First-principles data

compound  symmetry  system  method  remark  result
Ca2Pb3Ge3  P-4m2  -  PET-MAD-S 1.6 (machine-learned potential)  without LO-TO splitting  highest zone-center phonon 185 cm⁻¹
PtNiGe2  P21/c  -  CHGNet 0.3.0 (machine-learned potential)  doubtful: it relaxed to a cell whose proportions differ from the given one's by over 8%  volume 15 Å³ per atom
ScBN2  Pmn21  on the lattice of InBN2  PBEsol  -  mean distance to the nearest neighbour 1.689 Å; mean distance from the Sc site to its 4 nearest neighbours 2.237 Å
GeBi₄Te₇  P3̄m1  under biaxial strain of -1.5% in the (0001) plane  rev-vdW-DF2  -  volume 33 Å³ per atom